Computed values

Q: What does HSE06+D3 give for Sr4PbTe4Se (R3m)?
A: The formation energy from the elements is -1.75 eV atom⁻¹.

Task: estimate the r2SCAN result for intermetallic ScFeGa₃ (Pm3̄m, no. 221).
Answer: density ρ 6.60 g/cm^3, formation energy ΔEcp relative to the most competing phases 47 meV/atom, energy of cohesion 3.84 eV atom⁻¹ and density of states at the Fermi level 0.47 per eV per atom